Calculated properties

rhombohedral AsBaClSr (space group R3m) / PET-OMat-S (machine-learned potential) (remark: without LO-TO splitting) / highest phonon wavenumber at q = 0 (without LO–TO splitting): 154 cm^-1
orthorhombic Mo3Ta (space group Immm), under +3% shear between [010] and [001] / DFT-r2SCAN (remark: without LO-TO splitting) / highest phonon wavenumber at q = 0 (without LO–TO splitting): 265 cm^-1
monoclinic ordered Zn0.5Cd0.5O2 (space group P21/c) / PBEsol+D3(BJ) / ΔHf: -0.90 eV per atom
hexagonal C2Hf3N2Nb (space group P-6m2) / DFT (LDA) / ΔHf: -1.47 eV per atom